Computed values

At the EAM (force field) level, Ti3Mo5 [Cmmm] shows a bulk modulus of 193 GPa.
At the GGA-PBEsol level, AgBa2P [R-3m, #166] shows a bulk modulus of 24 GPa.